DFT results

Within DD-PBE0, amorphous InGaZnO$_{4}$ containing an O_i defect (at a site where it rests at charge 0 as a peroxide ion, with O bonded to Ga at 2.00 Å, Zn at 2.28 Å, and O bonded to Ga at 1.93 Å, Zn at 2.14 Å, In at 2.43 Å) (remark: a learned potential made the glass; not checked against measurements, and a related check on crystals missed; a single hole may be bound too weakly; one site in one model; a lower form of another sort isn't counted) is found to have a transition level below conduction band (0/-1) of 0.53 eV and a transition level above valence band (0/-1) of 2.77 eV.
interstitial O in amorphous In-Ga-O with an In/Ga atomic ratio of 1/2 (at a site where it rests at charge 0 as a peroxide ion, with O bonded to Ga at 1.90 Å, Ga at 1.97 Å, and O bonded to In at 2.15 Å, In at 2.26 Å) was studied in r2SCAN (remark: a learned potential made the glass; not checked against measurements, and a related check on crystals missed; a single hole may be bound too weakly; one site in one model), where its transition level below conduction band (0/-1) equals 1.10 eV, its transition level below conduction band (-1/-2) equals 1.18 eV, its transition level above valence band (0/-1) equals 0.77 eV and its transition level above valence band (-1/-2) equals 0.68 eV.
H at an interstitial site in amorphous In-Ga-Zn oxide (In:Ga:Zn = 2:3:1 at. ratio) (simulation cell of 174 atoms, sample ID 1) was studied in DD-PBE0 (remark: a learned potential made the glass; not checked against measurements), where its transition level below conduction band (+1/-1, between each charge's most stable site, counting only the hydride at -1) equals -0.45 eV and its transition level below conduction band (+1/-1, between each charge's most stable site) equals -0.23 eV.
an interstitial O2 molecule in amorphous In-Zn oxide (In:Zn = 1:1) (at a site beside a void where it rests at charge 0 as a triplet O2 molecule, with O bonded to In at 2.60 Å, and O bonded to Zn at 2.29 Å, Zn at 2.40 Å) was studied in HSE06 (relaxed in HSE06) (remark: a learned potential made the glass; not checked against measurements, and a related check on crystals missed; one site in one model; includes a lasting rearrangement of the glass), where its transition level below conduction band (0/-1) equals 0.88 eV and its transition level below conduction band (-1/-2) equals 0.05 eV.
Within r2SCAN, the O-site Cl dopant in amorphous InGaZnO (In/Ga/Zn = 2/1/2) (site average) (remark: a learned potential made the glass; not checked against measurements; some of its traps are shallow in r2SCAN, and may ionise in a larger cell) is found to have a transition level below conduction band (+1/-1) of -1.07 eV.
the O-site N dopant in amorphous InGaZnO (In/Ga/Zn = 2/1/1) (O site originally coordinated by Ga (1.84 Å), Zn (1.86 Å) and In (2.14 Å)) was studied in HSE06 (remark: a learned potential made the glass; not checked against measurements, and a related check on crystals missed; a single hole may be bound too weakly; one site in one model), where its transition level below conduction band (0/-1) equals 0.92 eV and its transition level above valence band (0/-1) equals 1.47 eV.
Within HSE06, a self-trapped-hole peroxide center with net charge +2 in amorphous In-Zn mixed oxide ([In]:[Zn] = 2:1) (on atoms within a few Å of an O site at the top of the valence band, originally bonded to Zn at 1.90 Å, Zn at 2.06 Å, In at 2.19 Å, In at 2.34 Å) (remark: a learned potential made the glass; not checked against measurements, and a related check on crystals missed; one site in one model) is found to have a transition level below conduction band (+2/0) of 1.02 eV and a transition level above valence band (+2/0) of 0.92 eV.
Within HISS, H at an interstitial site in amorphous In-Ga-Zn oxide (In:Ga:Zn = 1:3:6 at. ratio) (simulation cell of 154 atoms, sample ID 7) (remark: a learned potential made the glass; not checked against measurements) is found to have a transition level below conduction band (+1/-1, between each charge's most stable site, counting only the hydride at -1) of 0.03 eV and a transition level below conduction band (+1/-1, between each charge's most stable site) of 0.04 eV.
N on O's site in amorphous In-Ga-Zn oxide (In:Ga:Zn = 5:1:3) (at an O site originally bonded to Zn at 1.90 Å, Zn at 2.10 Å, In at 2.11 Å, In at 2.15 Å) was studied in r2SCAN (remark: a learned potential made the glass; not checked against measurements, and a related check on crystals missed; the RPA puts such levels lower in energy; one site in one model), where its transition level below conduction band (+1/-1) equals 0.46 eV.
Within r2SCAN, nitrogen incorporated in place of oxygen in an amorphous In-Ga-O network (In-to-Ga ratio of 1 to 5) (O site originally coordinated by two Ga at 1.87 and 1.89 Å and one In at 2.13 Å) (remark: a learned potential made the glass; not checked against measurements, and a related check on crystals missed; the RPA puts such levels lower in energy; one site in one model) is found to have a transition level below conduction band (+1/-1) of 0.97 eV.
an O vacancy with one H inside, in amorphous InGaO (cation ratio In:Ga = 2:1) (site average) was studied in r2SCAN (remark: a learned potential made the glass; not checked against measurements; the RPA puts such levels lower in energy; leaves out sites that trap nothing, so probably too deep for the whole film; some of its traps are shallow in r2SCAN, and may ionise in a larger cell), where its transition level below conduction band (+1/-1) equals -1.24 eV and its transition level below conduction band (+1/-1, after any downhill hop at each charge) equals -1.35 eV.
Within r2SCAN, O at an interstitial site in amorphous In-Ga-Zn oxide (In:Ga:Zn = 1:1:4 at. ratio) (at a site where it rests at charge 0 as a peroxide ion, with O bonded to Zn at 1.94 Å, Zn at 2.02 Å, Zn at 2.26 Å, and O bonded to In at 2.11 Å, In at 2.19 Å) (remark: a learned potential made the glass; not checked against measurements, and a related check on crystals missed; a single hole may be bound too weakly; one site in one model) is found to have a transition level below conduction band (0/-1) of 0.30 eV, a transition level below conduction band (-1/-2) of 0.87 eV, a transition level above valence band (0/-1) of 0.87 eV and a transition level above valence band (-1/-2) of 0.29 eV.